| formula | system | theory | result |
|---|---|---|---|
| fourth intermediate in the aqueous oxidation of the In-P bond of In(OH)2(H2O)-PH2 (a cluster model of InP) by H2O2 | 2 further explicit waters, etchant at 1 mol/L, multistep oxidation; at this point: with the bond whole and a new group other than water on the metal after the oxidant has split | B3LYP-D4/C-PCM | In(central)–P(leaving) bond length 2.546 Å |
| In(OH)2(H2O)-PH2 cluster model of InP at the second transition state of indium–phosphorus bond scission by OH⁻ in aqueous medium | 1 further explicit water, etchant at 1 mol/L, hydrolysis; at this point: H transfer | B3LYP-D4/C-PCM | In(central)–P(leaving) bond length 4.386 Å; imaginary frequency magnitude 1190 cm^-1 |
| the intermediate in the aqueous cleavage of the In-P bond of In(OH)2(H2O)-PH2 (a cluster model of InP) by OH⁻ | 3 further explicit waters, etchant at 1 mol/L, hydrolysis; at this point: with the bond broken and no new group other than water on the metal | B3LYP-D4/C-PCM | In(central)–P(leaving) bond length 4.240 Å |